[r²SCAN] Sc2AsPO8 (I-4m2), neutral Sc vacancy (site 1 of 2), 36-atom cell: theoretical largest spacing between adjacent energy levels near the Fermi level = 3.785 eV, theoretical energy gap between occupied and unoccupied states = 0.000 eV
[LDA] CdZn2S3 (R3, No. 146), nitrogen at the sulfur position (site 4 of 4), site fraction 1/12: theoretical largest spacing between adjacent energy levels near the Fermi level = 1.150 eV, theoretical energy gap between occupied and unoccupied states = 0.000 eV
[WC] TiSiC2 (P3m1): theoretical largest spacing between adjacent energy levels near the Fermi level = 0.930 eV, theoretical energy gap between occupied and unoccupied states = 0.930 eV
[HSE06@PBE] HfZrSSe3 (P3m1), under +0.75% of biaxial strain in the (0001) plane: theoretical largest spacing between adjacent energy levels near the Fermi level = 1.190 eV, theoretical energy gap between occupied and unoccupied states = 1.190 eV
[MS2] InGa2PAs2 (Cm, No. 8), germanium at the phosphorus position, site fraction 1/5: theoretical largest spacing between adjacent energy levels near the Fermi level = 0.646 eV, theoretical energy gap between occupied and unoccupied states = 0.000 eV
[PBE0@PBE] BaGaBO3H2 (P63/m), Ge substituting for B, 25% Ge (remark: doubtful): theoretical largest spacing between adjacent energy levels near the Fermi level = 1.909 eV
[r2SCAN+D3(BJ)] CsCNS (Pnma): theoretical largest spacing between adjacent energy levels near the Fermi level = 4.764 eV, theoretical energy gap between occupied and unoccupied states = 4.764 eV
[PBEsol] cubic AlP, neutral vacancy on the aluminum sublattice, 54 atoms per supercell (remark: doubtful: the moment doesn't fit the electron count, so bands are partly filled on this k-mesh): theoretical largest spacing between adjacent energy levels near the Fermi level = 1.038 eV, theoretical energy gap between occupied and unoccupied states = 0.000 eV; vs lab value: undoped AlP (F-43m): band gap 2.45 eV (300 K, indirect)
[HSEsol] Pb6SSe5 (P2/m), In substituting for Pb (site 2 of 4), 8.33% In: theoretical largest spacing between adjacent energy levels near the Fermi level = 0.267 eV, theoretical energy gap between occupied and unoccupied states = 0.000 eV
[PBE] rock-salt NaI: theoretical largest spacing between adjacent energy levels near the Fermi level = 3.763 eV, theoretical energy gap between occupied and unoccupied states = 3.763 eV; vs lab value: band gap 5.86 eV
[LDA] ordered Sc0.75In0.25N (C2/m, No. 12): theoretical largest spacing between adjacent energy levels near the Fermi level = 0.715 eV, theoretical energy gap between occupied and unoccupied states = 0.715 eV
[r2SCAN+D4] rhombohedral BiAlO3 (R3c, No. 161), neutral vacancy on the aluminum sublattice, 40 atoms per supercell: theoretical largest spacing between adjacent energy levels near the Fermi level = 2.925 eV, theoretical energy gap between occupied and unoccupied states = 0.000 eV
[HSE06] ordered Sb2S1.5Te1.5, iodine at the tellurium position (site 1 of 3) in a sheet, site fraction 1/6: theoretical largest spacing between adjacent energy levels near the Fermi level = 1.045 eV, theoretical energy gap between occupied and unoccupied states = 0.000 eV
[HSE06] MnS (Cmc21, No. 36), neutral vacancy on the sulfur sublattice, 32 atoms per supercell: theoretical largest spacing between adjacent energy levels near the Fermi level = 2.588 eV, theoretical energy gap between occupied and unoccupied states = 2.588 eV, net spin magnetic moment per cell = 0.000 Bohr magnetons, largest local magnetic moment (spin contribution) = 4.323 Bohr magnetons
[PBE] Si2N2O (Cmc21, No. 36), germanium at the silicon position, site fraction 1/12: theoretical largest spacing between adjacent energy levels near the Fermi level = 4.551 eV, theoretical energy gap between occupied and unoccupied states = 4.551 eV
[LDA] SrSnNCl (R3m, No. 160): theoretical largest spacing between adjacent energy levels near the Fermi level = 1.557 eV, theoretical energy gap between occupied and unoccupied states = 1.557 eV